First-principles data

Q: What does HSE06 give for the neutral Ca vacancy (V_Ca) in CaNi2P2O8 (R-3, no. 148) (52-atom supercell, referenced to the pure elements) (remark: doubtful: it includes the strain energy of another functional's geometry)?
A: The formation energy is 11.19 eV.

Task: estimate the HSE06 result for BaSbAsP (C2, no. 5) (remark: doubtful: it includes the strain energy of another functional's geometry).
Answer: formation energy -0.69 eV per atom

Task: estimate the HSE06 result for KPrS2 (R-3m, no. 166).
Answer: computed band gap 0.00 eV

Q: What does r²SCAN give for P substituting for O (site 15 of 15) in Al10Ge2O19 (Cmc21) (1 in 38)?
A: The largest spin moment on one atom is 0.399 μB.

Q: What does PBEsol give for the (11-20) surface of Nb4CuGaC2 (P-6m2) (4.7 Å film)?
A: The work function is 3.79 eV.

Q: What does r²SCAN+D3(BJ) give for a substitutional Sb impurity at the Sn site (Sb_Sn) in SrSnS3 (R-3, no. 148) (sublattice concentration 1/6)?
A: The substitution energy is 1.21 eV.

Q: What does HSE06 give for In4PAs2Sb (P-42m)?
A: The computed widest gap near the Fermi level is 0.286 eV and the computed gap between filled and empty levels is 0.286 eV.

Task: estimate the HSE06 result for a substitutional K impurity at the Sr site (K_Sr) in SrSc2TiO6 (Pmn2_1, no. 31) (sublattice concentration 1/4).
Answer: substitution energy 4.65 eV

Task: estimate the PBEsol result for a substitutional B impurity at the C site (B_C) in TiTaCN (R3m, no. 160) (sublattice concentration 1/7).
Answer: substitution energy 0.57 eV

Q: What does HSE06 give for a substitutional Br impurity at the S site (Br_S) (next to 2 Cd and 2 Zn) in Cd3Zn3S2Se4 (Pm, no. 6) (sublattice concentration 1/4)?
A: The computed widest gap near the Fermi level is 1.513 eV and the computed gap between filled and empty levels is 0.000 eV.

Task: estimate the HSE06 result for the (100) surface of RuN2 (Pnnm) (8.1 Å film).
Answer: work function 4.49 eV

Q: What does HSE06 give for a substitutional Zr impurity at the Sc site (Zr_Sc) in Sc2Si3 (Fdd2, no. 43) (sublattice concentration 1/12)?
A: The density of states within about 0.4 eV of the Fermi level is 0.278 states/eV per atom.

Task: estimate the LDA result for the (100) facet of marcasite-type OsTe2 (21.1-Å-thick slab).
Answer: work function 4.62 eV

Task: estimate the HSE06 result for the (100) facet of Ta2Pd (P4/nmm, no. 129) (8.2-Å-thick slab).
Answer: computed band gap 0.00 eV

Q: What does r²SCAN give for a neutral Ga interstitial (Ga_i) in GaAl4B3P8 (Cm, no. 8) (32-atom supercell, referenced to the pure elements)?
A: The formation energy is 3.34 eV.

Q: What does r²SCAN give for the neutral Al vacancy (V_Al) in HfPtAl (P-62c, no. 190) (36-atom supercell, referenced to the pure elements)?
A: The formation energy is 2.76 eV.